First-principles data

HiPr-amd adsorbed on Co/Si-terminated CoSi2(110), HiPr-amd: N,N'-diisopropylacetamidine | r2SCAN+rVV10//rev-vdW-DF2 (remark: the same calculation in rev-vdW-DF2 missed its lab check on binding energies) | free energy of adsorption with harmonic vibrational contributions at 200 °C and 10 Pa: -0.43 eV | free energy of adsorption with harmonic vibrational contributions at 300 °C and 10 Pa: -0.09 eV | free energy of adsorption with harmonic vibrational contributions at 400 °C and 10 Pa: 0.24 eV
O2* dissociation to 2 O* on acac/Ru(0001) at 1.9 acac/nm², 1.59 nm² cell, acac: acetylacetonate | optB88-vdW//rev-vdW-DF2 (remark: the same calculation in rev-vdW-DF2 missed its lab check on clean surfaces' barriers; any barrier to entering the layer is left out; no saddle, as the path falls straight to the products) | top of the proposed energy profile, with the gas-phase reactant as the zero of energy: -2.40 eV
gaseous bis(1-dimethylamino-2-methyl-2-propoxo)germanium (Ge(dmamp)2), C atom (bonded to 3 H and N; the lower in binding energy of 2 such; one of 2 alike), isolated gas-phase molecule | r2SCAN ΔSCF on r2SCAN+rVV10 geometries | vacuum-referenced C 1s core-level binding energy calibrated against one experimental peak: 290.85 eV | ΔBE(C 1s) vs. gas-phase CH4 (reference C bonded to 4 H): 0.01 eV | C 1s CLS in the initial-state approximation, relative to C bonded to 4 H in an isolated CH4 molecule: 0.93 eV | screening contribution to the C 1s binding energy shift with respect to C bound to 4 H atoms in gaseous CH4: -0.92 eV
low-density non-crystalline InGaZnO4 (mass density 5.24 g/cm³), O atom (neighbours Ga at 1.84 Å (which has 4 O), In at 2.11 Å (5 O), In at 2.12 Å (4 O); 2.98 Å from the defect) at an O vacancy (charge +2; the missing O was bonded to 2 In and 2 Zn; nearest metals Zn at 2.3 Å, In at 2.5 Å, Zn at 3.1 Å, Ga at 3.3 Å and In at 3.3 Å), broadened by 1 eV, energy scale aligned to the experimental peak of ZnO | r2SCAN with half a core hole (remark: such values missed their lab check; a learned potential made the glass) | O K-edge absorption threshold (taken at a cross-section of 0.25 Mb): 531.72 eV | O K-edge absorption centroid position in the 528–548 eV window: 538.38 eV | photon energy of the 1st of 3 absorption maxima at the oxygen K edge: 533.3 eV | hν at the 2nd of 3 O K-edge absorption maxima: 536.0 eV | O K-edge photoabsorption peak location (no. 3 of 3): 544.0 eV